When the reaction SiH3CH3(g) → SiH2CH3* + H* (dissociative adsorption) at two bonded surface atoms (bare Si and bare Si) on otherwise H-covered Si(110) (1.25 nm² cell) is calculated with RPBE//r²SCAN+rVV10 (remark: not checked against measurements), the adsorption energy before reaction (negative if bound) is 0.10 eV and the reaction energy (from the separated reactants to the product) is -1.63 eV.